DFT results

crystal, space group, functional, wavelength (dip in reflectance) [nm], reflectance (dip in reflectance) [%]
Ca-Au-Sn compound Ca5AuSn4, P4/mmm, DFT (r2SCAN), 440, 38